First-principles data

Within LDA, V at infinite dilution in monoclinic Hf₅N₂ (hafnium nitride) in C2/c is found to have a ΔH_sol(V on Hf site) of 0.85 eV, a ΔH_sol(V on Hf site) at saturation of 0.86 eV and a relaxation volume of V on the Hf site of -6.1 Å³.